When an O atom (bonded to 2 In, 1 Ga and 1 Zn at 2.06 to 2.22 Å) in a-In–Ga–Zn–O with cation ratio In:Ga:Zn = 2:3:1 (melt-quench model no. 8, without defects) is calculated with LAK on r2SCAN geometries (remark: such values missed their lab check; a learned potential made the glass), the quadrupole coupling C_Q of ¹⁷O is -1.49 MHz.